First-principles data

Compound	Case	Theory	Remark	Segregation energy from its most stable site in bulk Mo (negative if bound) (mean per solute atom) [eV]
O at the asymmetric 35.4° grain boundary (1 -4 1)/(-11 -4 5) (Σ27) in bcc Mo	minimum-energy arrangement found, solute density 6.33 atoms nm⁻²	GGA-PBEsol	not checked against measurements; the solute changed the boundary's structure	-2.78